First-principles data

With DFT (r2SCAN), we obtain for ZnAl10O16 (R3m) an electronic permittivity of 3.04, an ionic permittivity of 5.42, a refractive index of 1.74, a birefringence of 0.015, a reflectance below the gap of 0.073 and an electronic polarisability of 24.2 Å³ per formula unit.